First-principles data

## Na2Ni7O14 [P-1]
r2SCAN+U results
heat of formation: -1.0 eV per atom